HSE06 predicts that MnNi2Al3 [P4/mmm] has a net magnetization of 0.53 Bohr magnetons per atom.
LDA gives Ca4ZnAl [P4/mmm] a DOS near E_F (about ±0.2 eV) of 0.799 states/eV per atom.
r²SCAN predicts that ZrTi3Ge2 [I4mm] has a formation energy from the elements of -0.70 eV atom⁻¹.
r²SCAN predicts that La3Ag2NiGa3 [P-62m] has a formation energy from the elements of -0.49 eV atom⁻¹.
PBEsol gives Mg4Ta3MnN8 [R-3m] a DOS near E_F (about ±0.4 eV) of 0.332 states/eV per atom, a spin polarization near E_F of -29.21 % and a highest spin magnetic moment among all atomic sites of 1.545 Bohr magnetons.
HSE06 gives Al3InGa6P10 [P1] a computed energy gap of 2.28 eV.
PET-OMat-S (machine-learned potential) predicts that copper at the nickel position (CuNi) in TiNiSb [F-43m] (substituted fraction x = 1/8) has a substitutional energy of 1.48 eV.
r²SCAN predicts that RbSbTe2 [R3m] has an electron effective mass of 0.16 m₀.
rVV10 predicts that W6SeS3 [Amm2] has a computed energy gap of 0.00 eV.
r²SCAN predicts that Rb2PdSe2 [Immm] has a bulk modulus B_0 of 30 GPa.
HSE06 predicts that cobalt at the tin position (CoSn) in IrSn2 [Fm-3m] (substituted fraction x = 1/16) has a DOS near E_F (about ±0.4 eV) of 0.401 states/eV per atom, a spin polarization near E_F of -2.08 %, a total magnetization of the cell of 2.598 Bohr magnetons and a highest spin magnetic moment among all atomic sites of 2.305 Bohr magnetons.
OFR2 predicts that a neutral carbon-site vacancy (VC) in Nb2CuC [P6_3/mmc] (pure-element reservoirs, 32-atom supercell) (remark: doubtful: it includes the strain energy of another functional's geometry) has a formation energy of 2.56 eV.
MACE-MPA-0 (machine-learned potential) predicts that indium at the tin position (InSn) in SrLa2Sn2 [P4/mbm] (substituted fraction x = 1/12) has a substitutional energy of 0.72 eV.
PBEsol gives a wolframite-type GaTaO4(001) slab [P2/c] (5.0 Å thick film) a VBM depth below vacuum of 7.04 eV.
PBEsol gives a VGe2(100) slab [I4/mmm] (6.5 Å thick film) a DOS near E_F (about ±0.2 eV) of 0.643 states/eV per atom.
r2SCAN+SOC gives a Ta4In(001) slab [I4/m] (5.2 Å thick film) a surface energy γ of 2.54 J/m2.